DFT results

At the HSE06 level, scandium substituting for hafnium in o-hafnium oxide (Pca2$_1$) (charge +1, spin 1, about C1 symmetry, nucleus: O with 3 Hf at 2.03 to 2.23 Å, 2.57 Å from the atom with the most spin) (remark: a lower, rearranged state exists; the electron may be partly the host's own) shows a p contribution to the site's PAW-sphere spin magnetisation of 0.083 electrons.

At the r²SCAN level, one fluorine atom introduced into the amorphous Ru$_{80}$P$_{20}$ structure (in one cell, at the highest saddle of the easiest endless path, with nearby atoms Ru 2.00, Ru 2.12, P 2.16 Å away, without zero-point energy) (remark: not checked against measurements; a most stable site has a host atom moved to another place, and a lower one may have been missed; for H in metallic glasses such barriers are mostly above the measured ones; a learned potential made the glass) shows a diffusivity activation energy (E$_a$) of 2.03 eV.

At the HSE06 on r²SCAN geometries level, an O atom (bonded to 3 Ga at 1.85 to 1.95 Å) in amorphous In-Ga-Zn-O (In:Ga:Zn = 1:4:1) (defect-free, quenched sample 7) (remark: such values missed their lab check; a learned potential made the glass) shows a ¹⁷O quadrupolar coupling constant C_Q of 6.87 MHz.

According to rev-vdW-DF2, CO on the Si-terminated RhSi(011) surface (MnP type, axes b < a < c) with a precoverage of 2.5 Cl per nm² (1.58 nm² cell) has a shortest C-Rh distance (adsorbate C, surface Rh) of 2.00 Å and an internal C-O bond length of the adsorbate of 1.17 Å.

At the GGA-PBEsol level, Zn replacing Si at the (131) twin boundary in C54-phase TiSi$_2$ (one solute atom per 0.73 nm², with a the shortest axis and c the longest) (remark: not checked against measurements) shows an effect of solute on work of separation, per solute atom, Rice-Wang (positive = cohesion-enhancing, negative = embrittling), without solute rearrangement to other surface sites of 0.03 eV.

At the ωB97X-D3(BJ) level, the reactant complex of the gas-phase oxidative addition Ru(acac)2(CO) + HI → RuH(acac)2I(CO) (singlet; acac: acetylacetonate) shows a length of the I–H bond that is cleaved in the reaction of 1.61 Å, a Mayer bond order of the I–H bond broken in the reaction of 0.95, a r(Ru–I) for the bond made in the reaction of 2.65 Å, a MBO(Ru–I) for the bond formed during the reaction of 0.61, a r(Ru–H) for the bond made in the reaction of 3.25 Å and a MBO(Ru–H) for the bond formed during the reaction of 0.00.

According to ωB97M-V//ωB97X-D3(BJ), the reactant complex of the gas-phase protolysis Si(CH3)2(N(CH3)2)(OCH3) + CH3OH → Si(CH3)(N(CH3)2)(OCH3)2 + CH4 (singlet) (remark: not checked against measurements) has an enthalpy relative to the separated reactants at 298 K of -25.3 kJ/mol.

According to r²SCAN, 4H-SiC (P63mc) at a substitutional Be doping level of 7.6×10²⁰/cm³ (1.56% of C lattice sites) (periodic array of neutral dopants, site beside 4 Si (quasi-cubic), at the undoped r2SCAN lattice, site symmetry 3m, no spin-orbit coupling) (remark: not checked against measurements; another form is close in energy, and other methods may prefer it) has a CBM shift upon doping, with host-core alignment of 0.067 eV, a remaining spectral weight at the bottom of the conduction band of 97 %, a Be contribution to the conduction band minimum of 0.7 % and an exchange splitting of the conduction band minimum (minority minus majority spin) of 0.028 eV.

At the r²SCAN on HSE06 geometries level, a pair made of tantalum substituting for hafnium and an oxygen vacancy in HfZrO$_4$ (HZO) (Pc) (polar orthorhombic phase, Hf and Zr in alternate (001) planes, charge -2, spin 1/2, on the O site with 1 Hf and 2 Zr at a mean 2.11 Å, about C1 symmetry, nucleus: O with 2 Zr at 2.08 to 2.20 Å, 1 Hf at 2.15 Å and 1 Ta at 2.38 Å, 2.38 Å from the atom with the most spin) shows a C$_Q$(¹⁷O) of -1.39 MHz and a Voronoi spin population of the atom of 0.040 electrons.

According to HSE06 on r²SCAN geometries, an O atom (bonded to 3 In and 1 Zn; 2.95 Å from the defect) at an O vacancy (charge +2; the missing O was bonded to 4 In; nearest metals In at 2.3 Å, In at 2.4 Å, In at 2.5 Å, In at 2.6 Å and Ga at 3.5 Å) in amorphous In-Ga-Zn-O (In:Ga:Zn = 3:1:2) (remark: such values missed their lab check; a learned potential made the glass) has a ¹⁷O quadrupolar coupling constant C_Q of 2.87 MHz.

According to HSE06, Ca on Al's site next to F on O's site in alpha-Al2O3 (R-3c) (charge -1, spin 1/2, about C1 symmetry, nucleus: Ca with 5 O at 2.08 to 2.36 Å and 1 F at 2.09 Å, part of the defect, 3.23 Å from the atom with the most spin) (remark: this charge is never the stable one; the isotropic part lacks core polarization) has a ⁴³Ca Fermi-contact hyperfine constant of -45.7 MHz and an anisotropic ⁴³Ca hyperfine constant b (A∥ = a + 2b) of -3.78 MHz.

According to r²SCAN, vacancy-mediated migration of tin in WC (tungsten carbide) (P$\bar{6}$m2) (on C's site, paired with a vacancy of C) (remark: not checked against measurements; an upper bound; activation energies built on it missed their lab check) has a migration energy in the (001) plane of 4.06 eV, an E$_m$ (3D), upper bound of 5.58 eV and a highest saddle-point energy for solute jumps, relative to the most stable solute–vacancy pair of 3.31 eV.